First-principles data

* uranium tungsten nitride (UWN4) in P4/mmm: WC (remark: doubtful: it includes the strain energy of another functional's geometry) formation energy referenced to the Fm-3m phases of UN2 and WN2 76.32 meV per atom